Q: What does WC give for a neutral vacancy on the O sublattice (V_{O}) (site 3 of 4) in LiFeSiO₄ (Pc) (supercell of 28 atoms)?
A: The total magnetization of the cell is 18 Bohr magnetons and the maximum local spin moment is 3.917 Bohr magnetons.